Calculated properties

| formula | case | functional | remark | surface energy [J/m²] |
|---|---|---|---|---|
| (10-10) surface of hexagonal (P-3m1) La2O3 | with H2O at Δμ = -1.0 eV (relative to the free molecule, 0 K), most stable termination located | r2SCAN+rVV10 | this method missed its lab check | 0.53 |
| ZrO2 (Pbcn) (010) surface | with H2O at Δμ = -1.0 eV (relative to the free molecule, 0 K), most stable termination located | r2SCAN+rVV10 | this method missed its lab check; the Pbcn crystal isn't quite a minimum | 1.20 |
| (101) surface of rutile (P42/mnm) GeO2 | with H2O at Δμ = -1.0 eV (relative to the free molecule, 0 K), most stable termination located | r2SCAN+rVV10 | this method missed its lab check | 1.08 |